compound  space group  system  method  remark  result
TaWMo2Se8  P-6m2  -1.5% biaxial strain in the (0001) plane  r²SCAN  -  density of states N(E) averaged over approximately EF ± 0.4 eV 0.214 states/eV per atom
trigonal Fe7GaAl4  P-3m1  -  HISS  -  density of states N(E) averaged over approximately EF ± 0.4 eV 0.243 states/eV per atom; near-EF spin polarization -28.99 %; largest local spin magnetic moment μ_spin 2.974 μ_B
trigonal NiSb4Te7  P-3m1  -  WC  doubtful: the average over energy may be far from the value at the Fermi level itself, and can even change the other way  density of states N(E) averaged over approximately EF ± 0.4 eV 0.463 states/eV per atom
rhombohedral Y3MoS6  R-3  -  GGA-PBEsol  not the ground state; doubtful: the cells may be in different spin or electronic states, so their differences needn't come from the stated change  density of states N(E) averaged over approximately EF ± 0.4 eV 0.347 states/eV per atom
orthorhombic VNiAs  Pnma  -  DFT-LDA  -  density of states N(E) averaged over approximately EF ± 0.4 eV 0.796 states/eV per atom
tetragonal Cd3InTa2Pd18  I4mm  -  SOGGA11  -  density of states N(E) averaged over approximately EF ± 0.4 eV 0.662 states/eV per atom
orthorhombic ScGeTe4  Cmc21  at 6 GPa  DFT-LDA  -  density of states N(E) averaged over approximately EF ± 0.4 eV 0.394 states/eV per atom
trigonal ordered SnS1.2Te0.8  P3m1  -  rev-vdW-DF2  -  density of states N(E) averaged over approximately EF ± 0.4 eV 0.410 states/eV per atom
La6Sn3O2  I4/mmm  +2.4% biaxial strain in the (001) plane  GGA-PBEsol  -  density of states N(E) averaged over approximately EF ± 0.4 eV 0.590 states/eV per atom; strain energy per atom 11.77 meV atom⁻¹; average of the two in-plane principal stresses (tension taken as positive) 2.682 GPa
SnGe11  C222  -1% biaxial strain in the (010) plane  GFN1-xTB (tight binding)  -  density of states N(E) averaged over approximately EF ± 0.4 eV 0.066 states/eV per atom; strain energy per atom 1.695 meV atom⁻¹; average of the two in-plane principal stresses (tension taken as positive) -1.085 GPa
Ti8Ir3Cu5  P4mm  -  HSE  -  density of states N(E) averaged over approximately EF ± 0.4 eV 0.551 states/eV per atom
tetragonal ordered V3Al0.5Ga0.5  P-4m2  -  r²SCAN  -  density of states N(E) averaged over approximately EF ± 0.4 eV 1.171 states/eV per atom; near-EF spin polarization -12.49 %; largest local spin magnetic moment μ_spin 0.610 μ_B
Nb3ReS6Se2  Imm2  -  rVV10  -  density of states N(E) averaged over approximately EF ± 0.4 eV 0.413 states/eV per atom
hexagonal V3GeN2  P63/mmc  in the Ti3GeN2 lattice  r²SCAN  doubtful  density of states N(E) averaged over approximately EF ± 0.4 eV 0.580 states/eV per atom; near-EF spin polarization -10.61 %; largest local spin magnetic moment μ_spin 1.741 μ_B
trigonal Lu3IrCo2  P-3m1  -  GAM  -  density of states N(E) averaged over approximately EF ± 0.4 eV 0.577 states/eV per atom; near-EF spin polarization -17.09 %; largest local spin magnetic moment μ_spin 0.876 μ_B
rhombohedral Ag9Al5Zn  R3  -  HSE  -  density of states N(E) averaged over approximately EF ± 0.4 eV 0.258 states/eV per atom
orthorhombic TaFeN4  P21212  -  HSE  -  density of states N(E) averaged over approximately EF ± 0.4 eV 0.301 states/eV per atom
rhombohedral Zr3PO  R-3  ordered R-3 structure with 25% unlike-atom pairs  GGA-PBEsol  -  density of states N(E) averaged over approximately EF ± 0.4 eV 0.464 states/eV per atom
rhombohedral PtNi3S6  R32  -  SOGGA  -  density of states N(E) averaged over approximately EF ± 0.4 eV 0.579 states/eV per atom
tetragonal NbMo2O6  P42/mnm  biaxially strained by -3% in the (100) plane  GGA-PBEsol  -  density of states N(E) averaged over approximately EF ± 0.4 eV 0.412 states/eV per atom; strain energy per atom 15.69 meV atom⁻¹; average of the two in-plane principal stresses (tension taken as positive) -7.601 GPa
cubic V12SnAs3  Fm-3  -  r²SCAN  -  density of states N(E) averaged over approximately EF ± 0.4 eV 0.842 states/eV per atom
trigonal SnMo3S2Te6  P3m1  -  r²SCAN  -  density of states N(E) averaged over approximately EF ± 0.4 eV 0.239 states/eV per atom
orthorhombic MnFe8Pt2Pd  Amm2  +2.25% shear deformation between [001] and [010]  GGA-PBEsol  not the ground state; doubtful: the cells may differ in a second way, such as a distortion that only some of them made, so their differences needn't come from the stated change  density of states N(E) averaged over approximately EF ± 0.4 eV 1.229 states/eV per atom
Ca2La2CuAgO8  Amm2  -  BEEF-vdW  -  density of states N(E) averaged over approximately EF ± 0.4 eV 0.231 states/eV per atom